Calculated properties

Compound; Case; Functional; Remark; Result
elementary step HCOOH* → HCO* + OH* over Rh(111) in the presence of 3.0 preadsorbed CH₂CHCH₂ species per nm²; supercell area of 1.01 nm²; optB88-vdW//rev-vdW-DF2; not checked against measurements; reaction energy (each species adsorbed separately) -0.18 eV
elementary step N₂H₄* + F* → NH₂NH* + HF* on Mo(111); -; RPBE//rev-vdW-DF2; not checked against measurements; reaction energy (each species adsorbed separately) 0.49 eV
elementary step CH₃N(C)CH₃* + O* → CH₃N(C)CH₂* + OH* on Ru(0001); -; RPBE//rev-vdW-DF2; not checked against measurements; reaction energy (each species adsorbed separately) 0.84 eV
amorphous Si3N4 with 4.3 NH2 and 4.3 NH per nm²; "reaction [C4H11O3Si]* + Mo(CO)6 → [C4H11O3Si]Mo(CO)5* + CO at a full inhibitor layer of butyltrihydroxysilane (bound by Si(nBu)(OH)3 + NH2* → SiC4H11O3* + NH3; 3.4 per nm²), less one molecule per cell,, 1.16 nm² cell"; ωB97M-V//r2SCAN+rVV10; "not checked against measurements; its edge-sharing tetrahedra may be unusually reactive; one patch of a glass that a learned potential made; the reference layer relaxed to a lower form; the separated products may be too high; the slab has a lower form"; reaction energy (from the separated reactants to the separated products) 0.18 eV
amorphous SiO₂ functionalized with Si-CH₃ at 4.1 groups per nm²; etch step (*O)3Si(CH3) + HF(g) + NH3(g) → (*O)2SiF(CH3) + *OH + NH3(g) (HF breaking the Si-O back bond, with NH3 as the proton's relay), at the Si atom initially coordinated to three O at 1.62, 1.64 and 1.67 Å and one C at 1.85 Å, breaking the 1.62 Å bond, 1.45 nm² supercell; HSE06-D3(BJ)//r2SCAN+rVV10 with a ωB97M-V cluster correction; "not checked against measurements; may include the release of crowding strain; one patch of a glass that a learned potential made; one site of one small amorphous model"; "reaction energy (from the separated reactants to the separated products) -0.11 eV; reaction energy (from the separated reactants to the adsorbed products, before desorption) -0.59 eV"
HfO₂(1̄11) (monoclinic, chlorinated, terminal Cl 2.3/nm², bridging Cl 6.9/nm²); reaction Cl* + MoOCl4 → MoOCl5* (bound by one of its O in the place of that Cl), surface cell area 1.31 nm²; r2SCAN+rVV10; "not checked against measurements; includes the strain of a crowded layer"; reaction energy (from the separated reactants to the adsorbed products) -0.03 eV
H-covered Si(110) surface, apart from the reacting sites; reaction SnCl4(g) → SnCl3* + Cl* (dissociative adsorption) at two bonded surface atoms (bare Si and bare Si), 1.25 nm² supercell; r2SCAN+rVV10; not checked against measurements; reaction energy (from the separated reactants to the product) -3.17 eV
bare W(110); "reaction Hf(NO3)4 → HfN4O12* (with its ring open) at a full inhibitor layer of (dimethylamino)trimethylsilane (bound by SiMe3(NMe2) → SiC5H14N* + ½ H2; 2.0 per nm²), less one molecule per cell,, 1.48 nm² cell"; optB88-vdW//r2SCAN+rVV10; "not checked against measurements; other bonds change too"; reaction energy (from the separated reactants to the adsorbed products) -19.73 eV
*COOH → *CO + *OH on the Si-terminated (111) facet of C54-TiSi₂; -; optB88-vdW//rev-vdW-DF2; not checked against measurements; reaction energy (each species adsorbed separately) -1.17 eV
N₂* dissociation to 2 N* on NH/Ir(111) at a coverage of 7.8 NH/nm²; supercell area of 1.03 nm²; r2SCAN+rVV10//rev-vdW-DF2; "not checked against measurements; the layer rearranges into a higher form than its reference, and a lower one may exist"; reaction energy (each species adsorbed separately) 1.58 eV
hydroxylated m-ZrO₂(1̄11) surface (4.5 bridging OH/nm²); "reaction MoCl5 → MoCl4* + Cl* at a full inhibitor layer of aniline (bound by aniline + OH* → C6H6N* + H2O; 2.3 per nm²), surface cell area 1.33 nm²"; r2SCAN+rVV10; "not checked against measurements; other bonds change too"; reaction energy (from the separated reactants to the adsorbed products) -1.84 eV